Computed values

* MgY$_{2}$SiO$_{6}$ [R$\bar{3}$, no. 148], neutral missing Si atom (VSi), relative to the pure elements, supercell of 40 atoms: DFT (r2SCAN) energy of formation 15.0 eV
* CaCuZnAl [R3m, no. 160], neutral missing Cu atom (VCu), 32 atoms/cell: hybrid DFT (HSE06) density of electronic states g(E) within roughly 0.4 eV on either side of the Fermi level 0.336 states/eV per atom
* NiCu$_{5}$ [Amm2, no. 38], neutral missing Cu atom (VCu) (site 3 of 5), Ni-rich limit, 36-atom supercell: r²SCAN+rVV10 energy of formation 1.2 eV
* MgYSc$_{4}$Se$_{8}$ [R3m, no. 160]: optB88-vdW density of electronic states g(E) within roughly 0.4 eV on either side of the Fermi level 0.569 states/eV per atom
* BaMgGa3 [I-4m2], (100) surface, 9.0 Å film: hybrid DFT (HSE06) (remark: doubtful: it includes the strain energy of another functional's geometry) specific surface energy 0.8 J/m2
* HfFe4Ge2 [P42/mnm], neutral Ge vacancy, 28-atom cell, from the pure elements: r²SCAN+rVV10 (remark: doubtful: it includes the strain energy of another functional's geometry) energy of formation 2.3 eV
* BaSr$_{3}$Au$_{2}$O [Immm, no. 71]: DFT (r2SCAN) density of electronic states g(E) within roughly 0.4 eV on either side of the Fermi level 0.556 states/eV per atom
* AgCd$_{2}$AlS$_{4}$ [I$\bar{4}$2m, no. 121]: DFT (r2SCAN) electron band mass 0.20 m_e
* Nb4B2SnGe [P-6m2]: DFT-PBEsol calculated band gap 0.0 eV
* RbTlClBr [P4/mmm, no. 123]: DD-r²SCANH calculated widest gap in the density of states around E$_{F}$ 5.010 eV, calculated gap between the highest occupied and lowest unoccupied levels 5.010 eV
* RhNiCu$_{2}$ [R$\bar{3}$m, no. 166], (11$\bar{2}$0) slab, 5.1 Å slab: DFT (r2SCAN) magnetic moment per atom 0.4 μB/atom
* BeMg$_{2}$SeS$_{2}$ [Cm, no. 8]: DFT (r2SCAN) enthalpy of formation -1.4 eV/atom
* Pd$_{9}$Al$_{2}$Bi [P4/mmm, no. 123], neutral missing Al atom (VAl), relative to the pure elements, supercell of 48 atoms: DFT-PBEsol energy of formation 4.0 eV
* ZnMoO$_{4}$ [P2/c, no. 13], As substituting for Zn (AsZn), 1 in every 4 substituted: DFT-PBEsol calculated gap between the highest occupied and lowest unoccupied levels 0.202 eV
* Ni3Pt4In [Pmmm]: DFT-PBEsol calculated band gap 0.0 eV
* ferroelectric RbH2PO4 [Fdd2], neutral H vacancy, 32-atom cell: r²SCANh calculated widest gap in the density of states around E$_{F}$ 5.066 eV, calculated gap between the highest occupied and lowest unoccupied levels 1.526 eV, cell spin magnetic moment 1 Bohr magnetons, highest spin moment of any atom 0.538 Bohr magnetons